Computed values

a-SiO<sub>2</sub> with OH coverage of 4.1 nm⁻², C atom (in a molecule with no bond to the surface; bonded to H, N and C; one of 2 alike) of intact adsorbed pyrrole, surface coverage 0.69 nm⁻² by HSE06 ΔSCF on r2SCAN+rVV10 geometries (remark: not checked against measurements; one small patch, and a learned potential made the glass; the surface is metastable, as it has a lower form) → core-level C 1s binding-energy shift (relative to C bonded to H, N and C in gaseous pyrrole) 0.08 eV
chlorinated monoclinic HfO2(-111), with 2.3 terminal Cl and 6.9 bridging Cl per nm², recoil ejection of Cl from the surface, Cl sitting 0.69 Å below the top atom, 2-fold coordinated to substrate Hf, one run after a 6.276 eV kick straight out along the normal, lateral cell area 1.31 nm², 0 K by r2SCAN molecular dynamics → kinetic energy of the Cl along the normal (at 9.17 fs) 5.49 eV, kinetic energy of the Cl along the normal (at 19.6 fs) 4.18 eV, kinetic energy of the Cl along the normal (at 29.52 fs) 3.22 eV, kinetic energy of the Cl along the normal (at 43.26 fs) 2.32 eV, kinetic energy of the Cl along the normal (at 59.35 fs) 1.66 eV, kinetic energy of the Cl along the normal (at 77.29 fs) 1.20 eV
CuTiSi (space group Pnma, no. 62), r2SCAN-optimized geometry with lattice parameters b < a < c by r²SCAN → ballistic conductance per area (across the (001) plane) 0.340 ×10¹⁵ S/m², ballistic conductance per area (across the (100) plane) 0.499 ×10¹⁵ S/m², ballistic conductance per area (across the (010) plane) 0.352 ×10¹⁵ S/m², ballistic conductance per area (across the (110) plane) 0.386 ×10¹⁵ S/m², ballistic conductance per area (across the (101) plane) 0.458 ×10¹⁵ S/m², ballistic conductance per area (across the (011) plane) 0.354 ×10¹⁵ S/m²
gas-phase oxidative-addition pathway from CuCl + SiH<sub>2</sub>Cl<sub>2</sub> to CuH(SiHCl<sub>2</sub>)Cl by ωB97X-D3(BJ) → transition-state entropy at 298 K and 1 bar (relative to the separated reactants, triplet path) -136.3 J/(mol K), zero-point contribution to the transition-state enthalpy (relative to the separated reactants, triplet path) -1.8 kJ/mol
W (space group Im-3m, no. 229), rhenium on the tungsten sublattice at the γ<sub>us</sub> configuration for (110) slip by 1/2[1-11] by r²SCAN → Bader charge of Re (on the site nearest the fault plane) -0.68 e, distance from Re to its nearest atom (on the site nearest the fault plane) 2.688 Å, Bader charge of Re (far from the fault) -0.71 e, distance from Re to its nearest atom (far from the fault) 2.739 Å, relaxation volume (far from the fault) -1.1 Å³
beta-Si<sub>3</sub>N<sub>4</sub> (space group P6<sub>3</sub>/m, no. 176), Sb<sub>Si</sub>, under the most favourable growth conditions for the dopant, Δμ_Sb = 0 eV and Δμ_Si = -1.6 eV relative to the elemental phases by r2SCAN with HSE06 band edges (remark: not converged with the cell's size; an unsure finite-size correction; not checked against measurements) → formation energy with Fermi level at valence band top (charge -3) 18.36 eV, formation energy with Fermi level at valence band top (charge -4) 24.42 eV, formation energy with Fermi level at valence band top (charge -5) 30.27 eV
Ti(N(CH3)2)2Cl2 adsorbed on Si-terminated C54-TiSi2(111) by rev-vdW-DF2 → shortest bond from adsorbate Ti to surface Ti 2.79 Å, shortest bond from adsorbate Ti to surface Si 2.79 Å, shortest bond from adsorbate N to surface Si 1.85 Å, longest Ti-N bond length within the adsorbate 2.30 Å, longest C-N bond length within the adsorbate 1.49 Å, longest Ti-Cl bond length within the adsorbate 2.27 Å
antipolar orthorhombic (Pbca) ZrO2 with La on 3.12% of the cation sites and Ta on 3.12% of the cation sites, stress-free, one quasi-random Zr30LaTaO64 cell by r²SCAN (remark: not checked against measurements) → shortest edge of the pseudocubic cell 5.062 Å, middle edge of the pseudocubic cell 5.113 Å, longest edge of the pseudocubic cell 5.278 Å